Computed values

Crystal & System & Theory & Remark & Result \\
\hline
amorphous SiO2 with 4.1 OH/nm² & reaction [C6H5O]* + Ru(EtCp)2 → EtCp* + [C6H5O]Ru(EtCp) (Ru(EtCp)2 = bis(ethylcyclopentadienyl)ruthenium) at a full inhibitor layer of phenol (bound by phenol + OH* → C6H5O* + H2O; 4.1 per nm²), at a gas pressure of 10 Pa, in a 1.45 nm² simulation cell & transition-state theory on optB88-vdW//r2SCAN+rVV10 & not checked against measurements; from a constrained structure, not a true saddle; one patch of a glass that a learned potential made; the slab has a lower form; with estimated vibrations & Arrhenius Ea of the reaction from the adsorbed state at 250 °C 5.70 eV; log k (base 10, k in s⁻¹) for the surface reaction from the adsorbed state at 250 °C -43.8; log10 of the reactive sticking coefficient at 250 °C -52.0 \\
bare amorphous HfO2 & reaction [C6H7N]* + HfCl4 → [C6H7N]·HfCl4* at a full inhibitor layer of aniline (bound by aniline → C6H6N* + H*; 1.7 per nm²), 1.19 nm² cell & r2SCAN+rVV10 & an unconfirmed saddle; one patch of a glass that a learned potential made & shorter reacting Hf-N distance at the transition state 2.59 angstrom; transition-state Hf-N distance of the reacting pairs, longer of the two 3.20 angstrom \\
TiN(111):F (one F in each N site of the next layer to grow) & reaction F* + MoOCl4 → Cl* + MoOFCl3, at a gas pressure of 10 Pa, in a 0.93 nm² simulation cell & transition-state theory on r2SCAN+rVV10 & this method missed its lab check on sticking probabilities; a lower path may exist; a structure isn't fully relaxed; includes a rearrangement of the surface; its electronic state is in doubt; other bonds change too; the path was followed in a higher electronic state; the saddle may be that of another motion; with estimated vibrations & base-10 logarithm of the Arrhenius A factor for reaction from the adsorbed precursor state in s⁻¹ at 250 °C 12.6; log k (base 10, k in s⁻¹) for the surface reaction from the adsorbed state at 250 °C 9.0 \\
bare Ru(0001) & reaction C8H20NSi* → CH2* + C7H18NSi* at a full inhibitor layer of butyl(dimethylamino)dimethylsilane (bound by SiMe2(nBu)(NMe2) → SiC8H20N* + ½ H2; 1.9 per nm²), 1.57 nm² cell & transition-state theory on optB88-vdW//r2SCAN+rVV10 & r2SCAN+rVV10 missed its lab check on layers' densities and losses; faster ways of decomposing weren't searched; the product can fall back, so it assumes a further step that takes 1 s; the products may lie far above their lowest places; with estimated vibrations & log10 of the site-normalized net reaction rate in s⁻¹ at 150 °C, with competing channels neglected 2.5; log10 of the site-normalized net reaction rate in s⁻¹ at 250 °C, with competing channels neglected 1.9; log10 of the site-normalized net reaction rate in s⁻¹ at 350 °C, with competing channels neglected 1.4; log10 of the site-normalized net reaction rate in s⁻¹ at 450 °C, with competing channels neglected 1.1 \\
bare W(110) & reaction [C3H4F3S]* + MoCl5 → Cl* + [C3H4F3S]MoCl4* at a full inhibitor layer of CF3C2H4SH (bound by CF3C2H4SH → C3H4SF3* + ½ H2; 6.1 per nm²), less one molecule per cell,, 1.48 nm² cell, gas at 10 Pa & transition-state theory on optB88-vdW//r2SCAN+rVV10 & not checked against measurements; from a constrained structure, not a true saddle; the reference layer relaxed to a lower form; the top may be a constrained point on the way into the layer; with estimated vibrations & Arrhenius Ea of the reaction from the adsorbed state at 400 °C 1.23 eV; log k (base 10, k in s⁻¹) for the surface reaction from the adsorbed state at 400 °C 2.5; log10 of the backward rate constant (s⁻¹) at 400 °C -12.3; log10 of the reactive sticking coefficient at 400 °C -10.6 \\
Mo(110)-(2×1)-O (0.5 ML, threefold hollow sites) & bis(cyclopentadienyl)ruthenium adsorbed, surface cell area 1.12 nm² & RPBE//r2SCAN+rVV10 & not checked against measurements & non-dissociative adsorption energy (negative if bound) 0.37 eV \\
clean (111) surface of copper & reaction CoCp(CO)2 → Co(C5H5)(CO)* + CO* (CoCp(CO)2 = dicarbonyl(cyclopentadienyl)cobalt) at a full inhibitor layer of butanethiol (bound by BuSH → C4H9S* + ½ H2; 6.1 per nm²), surface cell area 1.48 nm² & rev-vdW-DF2//r2SCAN+rVV10 & not checked against measurements; the inhibitors move aside, over an unknown barrier; the top may be a constrained point on the way into the layer & transition-state energy relative to the separated reactants 5.23 eV; ΔETS, inhibited minus uninhibited surface, each at its best site 5.83 eV \\
amorphous Al2O3 with 7.2 OH/nm² & GaCl3 adsorbed on a full inhibitor layer of aniline (bound by aniline + OH* → C6H6N* + H2O; 4.5 per nm²), less one molecule per cell,, surface cell area 1.11 nm² & r2SCAN+rVV10 & not checked against measurements; it binds more strongly between the inhibitors; one patch of a glass that a learned potential made; the slab has a lower form & non-dissociative adsorption energy (negative if bound) -1.27 eV \\